First-principles data

Task: estimate the r²SCAN result for a Ga atom (bonded to 5 O; 3.91 Å from the defect) at an O vacancy (charge 0; the missing O was bonded to 4 Ga; nearest metals Ga at 2.0 Å, Ga at 2.1 Å, Ga at 2.3 Å, Ga at 2.3 Å and Ga at 3.1 Å) in am-Ga2O3 (remark: not checked against measurements; a learned potential made the glass; with the core hole its sign may differ).
Answer: Ga 1s XPS binding energy shift (initial-state approximation) referenced to the mean of all Ga sites in the defect-free film 0.24 eV and initial-state Ga 1s core-level shift (CLS) from the same atom's binding energy in the pristine structure 0.06 eV

Task: estimate the r²SCAN result for a Ga atom (bonded to 4 O; 1.71 Å from the defect) at an O vacancy (charge +2; the missing O was bonded to 3 Ga; nearest metals Ga at 1.7 Å, Ga at 1.9 Å, Ga at 2.5 Å, Ga at 3.3 Å and Zn at 3.3 Å) in amorphous ternary oxide containing gallium and zinc in a mole ratio of 2 to 1 (remark: not checked against measurements; a learned potential made the glass; includes a lasting rearrangement of the glass; without the cell's charged background, about 0.2 eV higher per unit of positive charge; with the core hole its sign may differ).
Answer: Ga 1s XPS binding energy shift (initial-state approximation) referenced to the mean of all Ga sites in the defect-free film 0.08 eV and initial-state Ga 1s core-level shift (CLS) from the same atom's binding energy in the pristine structure 0.21 eV